gaseous Rh(NH2)3, name: triamidorhodium | ωB97M-V//ωB97X-D3(BJ) | 2S+1 (ground state) 1
gaseous TaMeCl⁻, anion of: chloro(methyl)tantalum | ωB97M-V//ωB97X-D3(BJ) (remark: a ground state's spin is unsure) | 2S+1 (ground state) 3
gaseous CoCp(CO)(PH3) | ωB97M-V//PBE0-D3(BJ) | ground-state 2S+1 1
gaseous MoOCl(NH2), name: amidochlorooxomolybdenum | ωB97M-V//ωB97X-D3(BJ) (remark: a ground state's spin is unsure) | 2S+1 (ground state) 3
gaseous Zr(NH2)(NMe2)2⁻, anion of: amidobis(dimethylamido)zirconium | ωB97M-V//ωB97X-D3(BJ) | 2S+1 (ground state) 1
gaseous Fe(acac)3, acac: acetylacetonato | ωB97M-V//PBE0-D3(BJ) (remark: a ground state's spin is unsure) | ground-state 2S+1 6
gaseous CdEt | ωB97M-V//PBE0-D3(BJ) | ground-state 2S+1 2
gaseous BiBr2 | ωB97M-V//PBE0-D3(BJ) | ground-state 2S+1 2
gaseous [W(OH)5]2 | ωB97M-V//PBE0-D3(BJ) (remark: a ground state's spin is unsure) | ground-state 2S+1 3
gaseous IrI(CO)⁻, anion of: carbonyliodoiridium | ωB97M-V//ωB97X-D3(BJ) | 2S+1 (ground state) 2
gaseous PbCl⁻, anion of: lead monochloride | ωB97M-V//ωB97X-D3(BJ) | 2S+1 (ground state) 3
gaseous OsH3⁻, anion of: osmium trihydride | ωB97M-V//ωB97X-D3(BJ) (remark: a ground state's spin is unsure) | 2S+1 (ground state) 3